## Si(110), with one F on each top Si atom, etch step (*Si)(*SiF)2SiF + MeOH(g) → (*Si)(*SiF)2Si(OCH3) + HF(g) (MeOH replacing F), 1.25 nm² cell
HSE06-D3(BJ)//r2SCAN+rVV10 results
remark: its k-points omit Γ, so the gap may be too wide
theoretical gap of the thin slab with its surface states (before the step): 2.43 eV
highest occupied level of the slab (before the step, relative to vacuum): -7.36 eV
lowest unoccupied level of the slab (before the step, relative to vacuum): -4.93 eV
theoretical gap of the thin slab with its surface states (at the transition state): 2.43 eV
theoretical gap of the thin slab with its surface states (after the step, with any gaseous product gone): 2.43 eV
highest occupied level of the slab (after the step, with any gaseous product gone, relative to vacuum): -6.91 eV

## (110)-oriented germanium in which every top surface atom carries one H atom, etch step (*Ge)(*GeH)2GeH + HF(g) + H2O(g) → (*Ge)(*GeH)2GeF + H2(g) + H2O(g) (HF replacing H, with H2O as the proton's relay), 1.36 nm² surface cell
HSE06-D3(BJ)//r2SCAN+rVV10 results
remark: its k-points omit Γ, so the gap may be too wide
theoretical gap of the thin slab with its surface states (before the step): 2.47 eV
highest occupied level of the slab (before the step, relative to vacuum): -5.13 eV
lowest unoccupied level of the slab (before the step, relative to vacuum): -2.66 eV
theoretical gap of the thin slab with its surface states (at the transition state): 2.31 eV
theoretical gap of the thin slab with its surface states (after the step, with any gaseous product gone): 2.47 eV
highest occupied level of the slab (after the step, with any gaseous product gone, relative to vacuum): -5.36 eV

## fluorinated monoclinic ZrO2(-111), with 18.0 F per nm², etch step HCl(g) → Cl (on 1 Zr) + H (on 1 O) (HCl splitting its H-Cl bond, starting over Zr and O), 1.33 nm² surface cell
HSE06-D3(BJ)//r2SCAN+rVV10 results
remark: the saddle covers only a later part of the step; the surface is metastable, as it has a lower form
theoretical gap of the thin slab with its surface states (at the transition state): 5.00 eV

## Cl-saturated Si(001)-(2×1) surface, reaction AsH3(g) + Cl* → AsH2* + HCl(g) (exchange with a surface group; the two bonds swap partners) at a surface Ge atom next to Si, 2.36 nm² supercell
HSE06-D3(BJ)//r2SCAN+rVV10 results
remark: its k-points omit Γ, so the gap may be too wide
theoretical gap of the thin slab with its surface states (before the step): 2.29 eV
highest occupied level of the slab (before the step, relative to vacuum): -6.72 eV
lowest unoccupied level of the slab (before the step, relative to vacuum): -4.42 eV
theoretical gap of the thin slab with its surface states (after the step, with any gaseous product gone): 2.29 eV
highest occupied level of the slab (after the step, with any gaseous product gone, relative to vacuum): -6.58 eV
lowest unoccupied level of the slab (after the step, with any gaseous product gone, relative to vacuum): -4.29 eV

## β-phase Si$_{3}$N$_{4}$ (0001) surface functionalized with NH$_{2}$ at 6.0 groups/nm² and NH at 6.0 groups/nm², etch step (*N)HfF3 + HF(g) → *NH + HfF4(g) (HF breaking the last Hf-N back bond; once the site has reacted with 2 HF; Hf in place of the reacting Si atom; the site also has a dative bond to *NH2), 1.50 nm² surface cell
HSE06-D3(BJ)//r2SCAN+rVV10 results
theoretical gap of the thin slab with its surface states (before the step): 4.67 eV
highest occupied level of the slab (before the step, relative to vacuum): -5.73 eV
lowest unoccupied level of the slab (before the step, relative to vacuum): -1.06 eV
theoretical gap of the thin slab with its surface states (after the step, with any gaseous product gone): 4.18 eV
highest occupied level of the slab (after the step, with any gaseous product gone, relative to vacuum): -4.90 eV
lowest unoccupied level of the slab (after the step, with any gaseous product gone, relative to vacuum): -0.71 eV

## amorphous Al$_{2}$O$_{3}$ with a surface F coverage of 7.2 nm⁻², etch step HBr(g) → Br (on 1 Al) + H (on 1 O) (HBr splitting its H-Br bond, starting over Al and O), 1.11 nm² surface cell
r2SCAN+rVV10 results
remark: one patch of a glass that a learned potential made; the surface is metastable, as it has a lower form
theoretical gap of the thin slab with its surface states (before the step): 4.48 eV
theoretical gap of the thin slab with its surface states (at the transition state): 4.51 eV

## α-cristobalite SiO2(101) with 4.9 single silanols per nm², etch step (*O)2SnF2 + HF(g) → (*O)SnF3···*OH (HF adding across the Sn-O back bond; once the site has reacted with 1 HF; Sn in place of the reacting Si atom; the site also has a dative bond to *OH), 1.63 nm² cell
HSE06-D3(BJ)//r2SCAN+rVV10 results
theoretical gap of the thin slab with its surface states (before the step): 6.09 eV
highest occupied level of the slab (before the step, relative to vacuum): -9.29 eV
lowest unoccupied level of the slab (before the step, relative to vacuum): -3.20 eV
theoretical gap of the thin slab with its surface states (at the transition state): 6.37 eV
theoretical gap of the thin slab with its surface states (with the products adsorbed): 6.63 eV

## bare AlN(10-10), etch step *AlBr + HBr(g) → *AlBr-Br + H (on 1 N) (HBr splitting its H-Br bond; once the site has reacted with 1 HBr), 0.93 nm² cell
HSE06-D3(BJ)//r2SCAN+rVV10 results
theoretical gap of the thin slab with its surface states (before the step): 3.73 eV
highest occupied level of the slab (before the step, relative to vacuum): -6.75 eV
lowest unoccupied level of the slab (before the step, relative to vacuum): -3.02 eV